RPBE on r2SCAN geometries predicts that a recoiling Si atom in silicon nitride (Si3N4) (β-Si3N4 lattice, 182 atoms, T = 0 K, one run, 39.1 eV primary knock-on atom with 4 bonds to N, launched about 3° from directly away from one bond partner, at 68° to the vector to a bonded neighbour and 87° to c, aimed to miss the N atom 4.8 Å ahead by 1.4 Å) (remark: not checked against measurements) has an E_stored (relaxed defect configuration) of 16.84 eV.